First-principles data

Formula	Space group	System	Theory	Remark	⁹¹Zr quadrupole coupling constant C_Q [MHz]	Nuclear quadrupole coupling asymmetry η	∫(ρ↑ − ρ↓) dV over the atom's Voronoi cell [electrons]	Spin-up minus spin-down s occupation in the atom's PAW sphere [electrons]	N_d↑ − N_d↓ in the atom's PAW sphere [electrons]
monoclinic zirconium(IV) oxide	P21/c	Ga_Zr-La_Zr complex, charge -1, spin 1/2, about C1 symmetry, nucleus: Zr with 7 O at 2.07 to 2.22 Å, 2.18 Å from the atom with the most spin	DFT-HSE06	this charge is never the stable one	-19.9	0.70	-0.006	-0.001	-0.004